the gas-phase reaction NH3 + Si(OH)3(Si(OH)3) → SiH(OH)3 + Si(OH)3(NH2), second reactant: a molecular model of an oxygen vacancy, which is an Si-Si bond; surface modeled: silica; PBE0-D3(BJ)//ωB97X-D3(BJ) (remark: not checked against measurements; another of the model's groups binds in the highest saddle, which may lie too low; one step's saddle wasn't found in DFT); 298 K enthalpy of the transition structure for elementary step 1 of 2 on the singlet PES relative to infinitely separated reactants: 75.1 kJ/mol